First-principles data

We ran HISS on a nearest-neighbor Sr_Hf–H_i pair in baddeleyite-type HfO2 (net spin moment: 0 μB for charge +1, 1 μB for charge 0) (remark: one charge is never the lowest (negative U); the host also self-traps holes; such values missed their lab check) and found that its vertical absorption energy for exciting a valence band electron to the defect at charge +1 is 6.27 eV.